{"formula": "ZrGa3Al2", "sg": "Cmmm", "xc": "r2SCAN", "resistivity times mean free path along worst axis [×10⁻¹⁶ Ω m²]": 15.9}
{"formula": "AlY5Si5", "sg": "Cmcm", "xc": "r2SCAN", "states at the Fermi level per eV per atom of its element (Y 4d)": 0.73, "states at the Fermi level per eV per atom of its element (Al 3p)": 0.12, "states at the Fermi level per eV per atom of its element (Si 3p)": 0.20}
{"formula": "Cu2Ni2Ca3As4", "sg": "P-3m1", "xc": "r2SCAN", "unscreened plasma energy of free electrons [eV]": 3.19, "least unscreened plasma energy over polarisations [eV]": 0.46, "lowest plasmon [eV]": 15.06, "sunlight absorbed by an opaque piece [%]": 57, "daylight through a 10 nm film [%]": 48, "width of hyperbolic range [eV]": 0.47}
{"formula": "In2SrBaGe2", "sg": "P-3m1", "xc": "r2SCAN", "colour CIELAB (L*)": 70, "colour CIELAB (a*)": 3, "colour CIELAB (b*)": -2, "colour CIELAB (C*)": 3}
{"formula": "GaPt7Ca2Si3", "sg": "I-4m2", "xc": "r2SCAN", "states at Fermi level with spin-orbit coupling [per eV per atom]": 0.24}
{"formula": "Al5IrNiLa", "sg": "Imm2", "xc": "r2SCAN", "elastic constant (C44) [GPa]": 50.5, "elastic constant (C55) [GPa]": 57.8, "elastic constant (C66) [GPa]": 82.9}
{"formula": "AlAuK2Cl6", "sg": "C2", "xc": "r²SCAN+rVV10", "electron mass (at 20° from the normal to the bc plane) [m_e]": 0.59, "electron mass (at 20° from c) [m_e]": 1.1, "electron mass (along b) [m_e]": 1.5}
{"formula": "FeMg10O11", "sg": "P-1", "xc": "r²SCAN+U", "magnetisation [T]": 0.23}
{"formula": "PbCuHo", "sg": "P6_3mc", "xc": "r2SCAN", "remark": "4f levels left out", "computed band gap [eV]": 0.00}
{"formula": "Zn3HgTe4", "sg": "Pmn2_1", "xc": "r²SCAN+rVV10", "gap slope with pressure [meV/GPa]": 80.6, "computed gap slope with log volume [eV]": -4.01, "computed least direct gap slope with log volume [eV]": -4.01, "hydrostatic bulk modulus [GPa]": 49.7}
{"formula": "Sn2InMg3", "sg": "C2/c", "xc": "r2SCAN", "states at the Fermi level per eV per atom of its element (In 5s)": 0.14, "states at the Fermi level per eV per atom of its element (In 5p)": 0.33, "states at the Fermi level per eV per atom of its element (Sn 5s)": 0.075, "states at the Fermi level per eV per atom of its element (Sn 5p)": 0.39}
{"formula": "PuBrCl2", "sg": "Cc", "xc": "r²SCAN+rVV10", "distance to the next valence band of its spin [eV]": 0.00, "distance to the valence top of the other spin [eV]": 2.03}
{"formula": "C11H14ClNO2", "sg": "P2_1", "xc": "r²SCAN+rVV10", "field gradient Vzz (N) [×10²¹ V/m²]": -7.15, "field gradient's asymmetry (N)": 0.37, "quadrupole coupling size (N) [MHz]": 3.53, "highest NQR line (N) [MHz]": 2.98, "field gradient Vzz (Cl) [×10²¹ V/m²]": 34.7, "field gradient's asymmetry (Cl)": 0.12}
{"formula": "Ca10O26P6", "sg": "P-3", "xc": "HSE06", "computed band gap [eV]": 5.09}
{"formula": "Zn3Cu2Ca3", "sg": "Cmcm", "xc": "r2SCAN", "states at the Fermi level per eV per atom of its element (Ca 3d)": 0.69, "states at the Fermi level per eV per atom of its element (Cu 3d)": 0.072, "states at the Fermi level per eV per atom of its element (Zn 3d)": 0.006}
{"formula": "C12H9EuN2O8", "sg": "Cc", "xc": "r²SCAN+rVV10", "volume [Å³/atom]": 10.3}
{"formula": "Ti2HfSe4", "sg": "C2/m", "xc": "r2SCAN", "plasma frequency [eV]": 1.08, "rms Fermi velocity [×10⁵ m/s]": 1.68, "resistivity times mean free path [×10⁻¹⁶ Ω m²]": 80.1, "lowest plasma frequency [eV]": 0.62, "highest plasma frequency [eV]": 1.49, "resistivity times mean free path along best axis [×10⁻¹⁶ Ω m²]": 45.2}
{"formula": "Hf2MoC3", "sg": "P-3m1", "xc": "r2SCAN", "quadrupole coupling size (Mo) [MHz]": 3.85, "highest NQR line (Mo) [MHz]": 1.16}
{"formula": "TmMn2", "sg": "P63/mmc", "xc": "r2SCAN", "permittivity at 633 nm (ε1)": -1.4, "permittivity at 633 nm (ε2)": 17}
{"formula": "YGa5", "sg": "Cmmm", "xc": "r2SCAN", "reflectance (450 nm) [%]": 75, "reflectance (550 nm) [%]": 77, "reflectance (633 nm) [%]": 78, "reflectance (650 nm) [%]": 78}
{"formula": "Ga2LiNaSi4O12", "sg": "C2", "xc": "r2SCAN", "quadrupole coupling size (Li) [MHz]": 0.082, "highest NQR line (Li) [MHz]": 0.042}
{"formula": "Al4La17Ge9N33", "sg": "F-43m", "xc": "r2SCAN", "energy above hull [meV/atom]": 0.0, "cohesive energy [eV/atom]": 5.53, "density [g/cm³]": 6.20}
{"formula": "AgTeO4", "sg": "P-1", "xc": "HSE06", "sizes of the largest moments within atomic spheres (Ag) [μB]": 0.45, "sizes of the largest moments within atomic spheres (O) [μB]": 0.10}
{"formula": "NpY4N5", "sg": "I4/m", "xc": "r2SCAN", "computed band gap with spin-orbit coupling [eV]": 0.00}
{"formula": "Cs2Li2US4", "sg": "C2/m", "xc": "r²SCAN+rVV10", "volume [Å³/atom]": 25.9}
{"formula": "Sc3MnGa3", "sg": "C2/m", "xc": "r2SCAN", "site moments (Mn) [μB]": 3.55}
{"formula": "Al2CoSc", "sg": "Pnma", "xc": "r2SCAN", "mean Bader basin volume (Sc) [Å³]": 11.5, "mean Bader basin volume (Co) [Å³]": 28.2, "mean Bader basin volume (Al) [Å³]": 11.4}
{"formula": "Cu2ZrS3", "sg": "C2/m", "xc": "r2SCAN", "distance to the next valence band [eV]": 0.01}
{"formula": "SnCe3", "sg": "Pm-3m", "xc": "r2SCAN", "mean Bader charge (Ce) [e]": 0.59, "mean Bader charge (Sn) [e]": -1.77}
{"formula": "Cu2SrBaAs2", "sg": "P-3m1", "xc": "r2SCAN", "interband ε2 (3 eV)": 9.8, "interband ε2 (5 eV)": 5.4}
{"formula": "Pt6Fe5Mn", "sg": "Cmmm", "xc": "r2SCAN", "largest spin moment within a sphere [μB]": 3.96}
{"formula": "IrY2GeSi", "sg": "C2/m", "xc": "r2SCAN", "net magnetic moment [μB/atom]": 0.10}